1. (100)-oriented monoclinic YAl3N4 surface [No. 12], 19.8 Å film: DFT (PBE) average nearest-neighbor distance ⟨d_NN⟩ 1.997 Å, vertical distance between the film's topmost and bottommost nuclei 18.86 Å, separation of the closest pair of atoms 1.774 Å